{"compound": "vacuum-separated ZrO2 (001) slab containing 6 cation planes and constructed from the non-centrosymmetric orthorhombic structure (space group Pca2_1)", "system": "polar axis c, with 2 HF taken up on each face per 27 Å² cell, faces named by its polarization as cut", "method": "HSE06 on r²SCAN+rVV10 geometries", "remark": "not checked against measurements; the film left that phase as it relaxed, and what it became depends on the search", "slab energy in excess of the bulk crystal and free HF at 0 K, divided by the total area of both surfaces [J m⁻²]": -1.089, "ΔE vs. bulk m-phase (P21/c) and free HF at 0 K [meV per cation]": -239.6}
{"compound": "vacuum-separated Hf0.5Zr0.5O2 (111) slab containing 5 cation planes and constructed from the non-centrosymmetric orthorhombic structure (space group Pca2_1)", "system": "polar axis c, Hf and Zr in alternate planes, at +3% biaxial strain, with 1 × (OH⁻ added on the positive face and H⁺ added on the negative face) per 48 Å² cell", "method": "r²SCAN on r²SCAN+rVV10 geometries", "remark": "not checked against measurements; includes the effect of the field from its faces' net charge", "excess energy per surface area (mean of both faces, relative to the equally strained crystal and free H2O at 0 K) [J/m²]": 1.162, "energy relative to the bulk monoclinic (P21/c) phase without strain and free H2O at 0 K [meV per cation]": 453.8, "formation energy per pair of surface charges from the clean film and H2O (negative when energetically favoured) [eV]": -1.696}
{"compound": "a free-standing (111) film of 2 cation layers cut from polar orthorhombic (Pca21) HfO2", "system": "polar axis c, bare", "method": "one-shot HSE06 on r²SCAN+rVV10 orbitals and geometries", "remark": "not checked against measurements; includes the effect of the field from its faces' net charge", "surface excess energy per unit area relative to the parent crystal, averaged over both sides [J m⁻²]": 1.229, "relative energy ΔE referenced to monoclinic P21/c bulk [meV per cation]": 933.4}